Simulation summary

compound	case	method	remark	result
F_Se in free-standing puckered monolayer SnSe	-	DFT-HSE06	-	stable charge state at midgap Fermi level 1 e; most positive thermodynamically stable charge 1 e; minimum stable defect charge q$_{min}$ -1 e
fluorinated m-HfO$_2$($\bar{1}$11) slab with 18.3 F atoms per nm² of surface	O atom (bonded to O and 3 Hf of the surface) of adsorbed atomic O, 0.76 nm⁻² coverage	r2SCAN on r2SCAN+rVV10 geometries	the surface is metastable, as it has a lower form; a bond of the surface opens; less sure, as electrons probably drifted into a level that the hole pulls down	Bader charge of O with the core hole (hole charge included) -0.41 e; ΔN$_{Bader}$ of the adsorbate (core-hole state minus ground state, overestimates charge transfer) 0.75
monoclinic HfO$_2$(001)/amorphous SiO$_2$ stack	Hf atom (bonded to 6 O at 2.00 to 2.18 Å; 2.3 Å from the defect's centre; 1.1 Å into the monoclinic HfO2 from the interface) at an O vacancy (charge +2; 0.6 Å into the amorphous SiO2 from the interface) in a stack	r2SCAN ΔSCF on HSE06 geometries	atoms' shifts narrowly missed their lab check; one small model of the interface; atoms move off their sites; the frozen core made Hf's shifts 21% too large in test molecules	Hf 4f XPS peak shift on the binding-energy scale, measured from the mean position inside the defect-free monoclinic-phase HfO$_2$ 1.09 eV
a free-standing (011) film of 8 cation layers cut from polar orthorhombic (Pca21) ZrO2	polar axis c, with 3 × (O replaced by NH) on each face per 38 Å² cell	r2SCAN+rVV10	not checked against measurements; sensitive to the arrangement of H; the k-mesh can miss a band edge	IP (P⁻ surface) 4.61 eV; depth of the conduction band minimum below the vacuum level of the negative polar face 1.51 eV
Be diffusion along the coincidence interface of Rh(111) with O-terminated α-quartz SiO2(0001)	matched at 13:4 surface cells, rotated by 13.9°, SiO2 strained by -1.5% and -1.5%	DFT-PBEsol	the same calculation in r2SCAN missed its lab check; an idealized interface	Q ∥ [$\bar{1}$01] (incl. any defect formation) 1.39 eV; Q ∥ [1$\bar{2}$1] (incl. any defect formation) 1.39 eV; activation energy difference relative to bulk diffusion, along the easiest direction -1.97 eV; activation energy of the triple product sδD_gb minus that of bulk diffusion (easiest direction) -4.82 eV
unsupported ultrathin film of alpha-phase Al$_2$O$_3$ (corundum, R$\bar{3}$c) consisting of 12 cation layers parallel to (10$\bar{1}$0)	2 oxygen per 62 Å² of each face exchanged for 2 fluorine apiece, indices for lattice parameters 4.8, 4.8 and 13.0 Å	r2SCAN+rVV10	not checked against measurements	effective coordination number in cation layer 1 from the surface, averaged over both faces 4.6; effective coordination number in cation layer 2 from the surface, averaged over both faces 5.4; effective coordination number in cation layer 3 from the surface, averaged over both faces 5.6; effective coordination number in cation layer 4 from the surface, averaged over both faces 5.8; effective coordination number in cation layer 5 from the surface, averaged over both faces 5.8; effective coordination number in cation layer 6 from the surface, averaged over both faces 5.8
Si(100)-(2×1):F with one F on each dimer atom	etch step (*Si)SiF3 + Br(g) → *Si• + SiBrF3(g) (Br• breaking the last Si-Si back bond; once the site has reacted with 2 F2), surface unit cell of 1.18 nm²	r2SCAN+rVV10	this method missed its lab check on barriers; a barrierless path may exist; semilocal DFT tends to lower or remove radicals' barriers; without the halogen atom's spin-orbit coupling	transition state energy with respect to the separated reactants 0.13 eV
a-SiO$_2$ terminated by OH at an areal density of 4.1 nm⁻²	band of the N-C stretch of CH3 bonded to N (mixed with the N-C stretch of CH2 bonded to C and N; the higher in wavenumber of 2 such; one mode per cell) at the reacting site before the step O-H* + O-Hf(NEtMe)3* → (O)2Hf(NEtMe)2* + HNEtMe (earlier: Hf(NEtMe)4 binds at O-H and loses NEtMe as HNEtMe), 1.5 nm² supercell	rev-vdW-DF2	not checked against measurements; one small patch, and a learned potential made the glass	infrared intensity I$_⊥$ (per cell, field perpendicular to the surface plane) 0.6 km/mol
hydroxylated rutile SnO$_2$(110) slab, 4.7 terminal OH and 4.7 μ-OH per nm²	Si atom (in SiH3; bonded to 3 H, and to O of the surface) of the adsorbed product of the step O-H* + SiH3(NiPr2) → O-SiH3* + HNiPr2, 0.78 nm⁻² coverage	r2SCAN ΔSCF on r2SCAN+rVV10 geometries	not checked against measurements; the product may have lower forms	Si 2p3/2 CLS (reference: Si bonded to 3 H and N in SiH$_3$(NiPr$_2$) gas) -0.30 eV; initial-state Si 2p3/2 CLS vs. Si bonded to 3 H and N in gas-phase SiH$_3$(NiPr$_2$) 0.47 eV; relaxation part of the Si 2p3/2 core-level binding-energy shift relative to Si with 3 H and N neighbors in isolated gas-phase SiH$_3$(NiPr$_2$) -0.77 eV
the reaction SiH3N(CH3)2* → SiH2N(CH3)2* + H* on Si-terminated PtSi(011) (axes b < a < c) precovered with 3.8 PF3 per nm²	1.58 nm² cell	optB88-vdW//rev-vdW-DF2	the same calculation in rev-vdW-DF2 missed its lab check on clean surfaces' barriers; counts from the reactant's rearranged layer; any barrier to entering the layer is left out	TS energy vs. gas-phase reactant -0.53 eV
diamond-cubic Ge	Si–B defect pair (Si$_{Ge}$–B$_{Ge}$), at the measured lattice, charge -1, C3v symmetry, local vibrational mode: the highest of 4, mainly a stretch of Si-B	DFT-r2SCAN	-	isotopic shift Δν in the harmonic approximation (³⁰Si relative to ²⁸Si at the Si atom of the defect) -3.1 cm-1; isotopic shift Δν in the harmonic approximation (¹⁰B relative to ¹¹B at the B atom of the defect) 23.5 cm-1
uncovered, distorted (100) face of TaN in its cubic phase	C atom (bonded to 3 H and C; one of 4 alike) of intact adsorbed Si(OEt)4, 0.65 nm⁻² coverage	r2SCAN on r2SCAN+rVV10 geometries	the thin slab distorts; the surface is metastable, as it has a lower form; the hole is probably overscreened in this small cell	Bader charge of C with the core hole (hole charge included) -1.12 e; ΔN$_{Bader}$ of the adsorbate (core-hole state minus ground state, overestimates charge transfer) 0.47